{"compound": "radium protactinium titanium oxide (Ra2PaTiO6)", "space_group": "No. 225", "method": "DFT-r2SCAN", "net magnetization [μ_B/atom]": 0.00}
{"compound": "CrSeCl", "space_group": "No. 160", "method": "DFT-r2SCAN", "net magnetization [μ_B/atom]": 0.00}